Calculated properties

DFT (r2SCAN) gives BaAu2Ga3 (C2/m) a real permittivity ε′ at 633 nm of -9.3 and an Im(ε) at 633 nm of 16.

DFT (r2SCAN) predicts that Pd5CdSe (P4/mmm, tetragonal) has a real permittivity ε′ at 633 nm of -7.6 and an Im(ε) at 633 nm of 19.